α-AlF3(11-20) slab, reaction AlI* + F* + SiI4(g) → AlI2* + SiFI3(g) at a top Al atom (originally bonded to 5 F), 1.39 nm^2 surface supercell | RPBE//r²SCAN+rVV10 (remark: not checked against measurements; a state may be metastable) | ΔE_uptake of the ligand: 0.77 eV
δ-ZnCl2(100), reaction Zn* + PEt3(g) → Zn(PEt3)* at a top Zn atom (originally bonded to 4 Cl), 1.82 nm² cell | HSE06-D3(BJ)//r²SCAN+rVV10 (remark: not checked against measurements) | ΔE_uptake of the ligand: -1.35 eV
HfF4(-111), reaction HfH3* + F* + SiH4(g) → HfH4* + SiH3F(g) at a top Hf atom (originally bonded to 6 F), 1.78 nm^2 surface supercell | RPBE//r²SCAN+rVV10 (remark: not checked against measurements) | ΔE_uptake of the ligand: 1.15 eV
InF3(01-12), reaction In(CF3COO)* + F* + CF3COOH(g) → In(CF3COO)2* + HF(g) at a top In atom (originally bonded to 6 F), 1.17 nm^2 surface supercell | RPBE//r²SCAN+rVV10 (remark: not checked against measurements; a state may be metastable) | ΔE_uptake of the ligand: 0.87 eV
F-covered monoclinic HfO2(-111), 18.3 F atoms/nm², reaction Hf* + F* + C2H6(g) → Hf(C2H5)* + HF(g) at a top Hf atom (originally bonded to 6 F; already out on the surface, 6.3 Å from its lattice site), surface: rebuilt, cell area: 1.31 nm² | RPBE//r²SCAN+rVV10 (remark: not checked against measurements; the surface has many rebuilt forms, and lower ones may exist; the surface is metastable, as it has a lower form) | ΔE_uptake of the ligand: 2.50 eV
bare hexagonal La2O3(0001), reaction La* + Hacnac(g) → La(acnac)* + H* (on O) (acnac = 4-iminopent-2-en-2-olate) at a top La atom (originally bonded to 6 O), 1.20 nm² cell | ωB97M-V//r²SCAN+rVV10 (remark: not checked against measurements) | ΔE_uptake of the ligand: -1.60 eV
(010) surface of YF3 with one extra YF3 unit, reaction Y* + F* + Sn(acac)2(g) → Y(acac)* + SnF(acac)(g) at the added Y atom (originally bonded to 6 F), 1.66 nm^2 surface supercell | ωB97M-V//r²SCAN+rVV10 (remark: not checked against measurements) | ΔE_uptake of the ligand: -0.70 eV
bare anatase TiO2(101), reaction Ti(dmae)* + Hdmae(g) → Ti(dmae)2* + H* (on O) (dmae = 2-dimethylaminoethoxide) at a top Ti atom (originally bonded to 5 O), 1.55 nm² cell | ωB97M-V//r²SCAN+rVV10 (remark: not checked against measurements; crowded by its periodic images) | ΔE_uptake of the ligand: -1.58 eV
fluorinated α-Al2O3(0001), with 15.3 F per nm², reaction Al(CF3COO)* + F* + CF3COOH(g) → Al(CF3COO)2* + HF(g) at a top Al atom (originally bonded to 3 O and 3 F), 1.37 nm² cell | ωB97M-V//r²SCAN+rVV10 (remark: not checked against measurements; a state may be metastable) | ΔE_uptake of the ligand: 0.84 eV
LaCl3(10-10), reaction La(PF3)* + PF3(g) → La(PF3)2* at a top La atom (originally bonded to 8 Cl), 1.96 nm² cell | ωB97M-V//r²SCAN+rVV10 (remark: not checked against measurements; a state may be metastable) | ΔE_uptake of the ligand: 0.77 eV
α-PdCl2(110), reaction PdI* + Cl* + HI(g) → PdI2* + HCl(g) at a top Pd atom (originally bonded to 4 Cl), 1.55 nm² cell | HSE06-D3(BJ)//r²SCAN+rVV10 (remark: not checked against measurements) | ΔE_uptake of the ligand: -0.83 eV
Ni(111) with an adatom, reaction Ni* + Hhfac(g) → Ni(hfac)* + 0.5 H2(g) at the added Ni atom (originally bonded to 3 Ni), 1.30 nm^2 surface supercell | r²SCAN+rVV10 (remark: not checked against measurements) | ΔE_uptake of the ligand: -2.43 eV
fluorinated MgO(111), with 13.1 F per nm², reaction MgCl* + F* + HCl(g) → MgCl2* + HF(g) at a top Mg atom (originally bonded to 3 O and 3 F), 1.22 nm^2 surface supercell | RPBE//r²SCAN+rVV10 (remark: not checked against measurements; a state may be metastable) | ΔE_uptake of the ligand: 1.07 eV
LaF3(0001), reaction La(OH)2* + F* + H2O(g) → La(OH)3* + HF(g) at a top La atom (originally bonded to 9 F), 1.33 nm^2 surface supercell | ωB97M-V//r²SCAN+rVV10 (remark: not checked against measurements) | ΔE_uptake of the ligand: 0.71 eV
CdF2(111), reaction Cd* + F* + Si(CH3)3(OCH3)(g) → Cd(OCH3)* + SiF(CH3)3(g) at a top Cd atom (originally bonded to 7 F), 1.50 nm^2 surface supercell | ωB97M-V//r²SCAN+rVV10 (remark: not checked against measurements; a state may be metastable) | ΔE_uptake of the ligand: -0.21 eV